Simulation summary

I4/mmm WSi2(101)/C2/c Cu6Sn5(001) interface by r²SCAN+rVV10 -> interfacial work of separation 2.20 J/m², minimum distance across the interface d_min 2.34 Å, contact potential difference Φ(film) − Φ(substrate) 0.65 eV